DFT results

According to HSE06 on r²SCAN geometries, an O atom (bonded to 1 In and 2 Zn at 1.88 to 2.07 Å) in non-crystalline InGaZnO4 (defect-free, quenched sample 5) (remark: such values missed their lab check; a learned potential made the glass) has a C_Q (e²qQ/h) of ¹⁷O of 2.90 MHz.